GaAlBAs3 (P3m1); PBEsol; E_f -0.07 eV/atom